{"compound": "YFe₂Al₂C", "space_group": "P4/mmm", "method": "PET-OMat-S (machine-learned potential)", "volume [Å³ per atom]": 13.8}